Simulation summary

crystal & space group & system & theory & remark & result & lab value \\
\hline
Ti$_{4}$CN$_{3}$ & Cmmm & +2.4% uniaxial deformation along [001] & PBE & - & average DOS within approximately ±0.2 eV of the Fermi level 0.389 states/eV per atom; strain energy per atom 7.599 meV/atom; uniaxial stress (+ tensile, − compressive) 10.43 GPa & - \\
Al$_{2}$Mo$_{3}$Ti$_{3}$C$_{4}$ & P3m1 & - & r²SCAN & - & calculated density 5.952 g/cm3; nearest-neighbor distance averaged over all atoms 2.225 Å; unit cell dimension a 3.034 Å; lattice parameter c 18.68 Å; d$_{avg}$ (Mo site to first-shell neighbours) 2.153 Å & - \\
GeHfO4 & P63mc & P3m1 order with 100% unlike pairs & SevenNet-0 (machine-learned potential) & - & energy relative to the P-6m2 ordering -20.88 meV/atom & - \\
TiSi$_{2}$C$_{3}$ & P3m1 & pressurized to 5 GPa & PBEsol & - & calculated bandgap 0.0 eV & - \\
SnSi$_{11}$ & C222 & +1.5% (001) biaxial strain & r²SCAN & doubtful & strain energy per atom 4.709 meV/atom & - \\
Al$_{2}$Ga$_{2}$Sr & Imm2 & - & PET-MAD-S 1.6 (machine-learned potential) & - & shear modulus (VRH average) 27.08 GPa; isotropic Young's modulus in the Voigt–Reuss–Hill (VRH) scheme 69.35 GPa & - \\
NbTa$_{2}$PN$_{2}$ & Pm & - & r²SCAN & - & V/N 13 Å^3/atom & - \\
ordered CuS$_{0.5}$Se$_{0.5}$ & P3m1 & -0.75% uniaxial deformation along [0001] & PBE & - & unit cell dimension a 3.893 Å; lattice parameter c 17.00 Å; calculated density 5.317 g/cm3; nearest-neighbor distance averaged over all atoms 2.307 Å; minimum distance from S to its nearest neighbors 2.253 Å; longest S bond length in the first coordination shell 2.371 Å & - \\
NiLiO$_{6}$Cl & P312 & - & PBE & - & unit cell dimension a 4.683 Å; lattice parameter c 4.724 Å; calculated density 3.648 g/cm3; nearest-neighbor distance averaged over all atoms 1.768 Å & - \\
CaH$_{2}$O$_{2}$ & P-3m1 & +3% (0001) biaxial strain & PBE+D3(BJ) & - & lowest ω$_{opt}$(Γ) (< 0 if imaginary) 235.8 1/cm; direction-averaged optical dielectric constant 2.707; long-wavelength refractive index n$_{∞}$ averaged over polarisation directions 1.645; birefringence (n$_{e}$ − n$_{o}$) -0.084 & unstrained CaH2O2 (P-3m1): refractive index = 1.574 (at 589 nm); unstrained CaH2O2 (portlandite, P-3m1): size of the birefringence = 0.029 (optically negative) \\
spinel zinc chromite & - & +1.2% (001) biaxial strain & LDA+U & not the ground state & magnetization M 0.9 μB/atom & - \\
vacancy-ordered double perovskite cesium hafnium iodide & - & - & PBEsol & - & enthalpy of formation -1.5 eV per atom & - \\
ordered Si$_{0.25}$Ge$_{0.75}$ & P-4m2 & (001) plane strained biaxially by +3.6%, remaining dimensions unchanged & Tersoff (force field) & - & strain energy per atom 31.29 meV/atom; average in-plane normal stress (+ tensile, − compressive) 5.872 GPa & - \\
WSe$_{3}$ (tungsten triselenide) & P4/nmm & - & r²SCAN & - & calculated density 4.992 g/cm3; nearest-neighbor distance averaged over all atoms 2.343 Å; unit cell dimension a 6.671 Å; lattice parameter c 6.291 Å; minimum pair distance r$_{min}$ around W sites 2.248 Å & - \\
SSb₂SeTe & No. 160 & (0001)-plane biaxial strain: -2.25% & r²SCAN+rVV10 & - & strain energy per atom 9.064 meV/atom; average in-plane normal stress (+ tensile, − compressive) -2.347 GPa & - \\
TlTh$_{2}$ & I4/mcm & - & r²SCAN+D3(BJ)-ATM & - & average DOS within approximately ±0.2 eV of the Fermi level 0.969 states/eV per atom & - \\